- m-HfO2, indium on the hafnium site next to lutetium on the hafnium site, charge -1, spin 1/2, about C1 symmetry, nucleus: O with 2 Hf at 2.01 to 2.03 Å and 1 Lu at 2.25 Å, 2.79 Å from the atom with the most spin: PBEsol on HSE06 geometries (remark: this charge is never the stable one) isotropic ¹⁷O HFCC -2.75 MHz, anisotropic ¹⁷O hyperfine coupling constant b (A∥ = a + 2b) -9.01 MHz, e²qQ/h for ¹⁷O 1.18 MHz, Voronoi atomic spin population ρ 0.057 electrons